Simulation summary

[r2SCAN+rVV10] clean (110) surface of AlAs, neutral Si atom on Al's site, 1.36 nm² cell: average distance from the silicon atom in the uppermost atomic layer to the host atoms bonded to it = 2.38 angstrom, average Si–host bond length for Si in the second atomic layer = 2.39 angstrom, mean distance from Si in the third atomic layer to its bonded host neighbours = 2.39 angstrom, average bond length between Si and its host neighbors in the fourth atomic layer = 2.40 angstrom, mean distance from silicon in the sixth atomic layer to its bonded host neighbours = 2.40 angstrom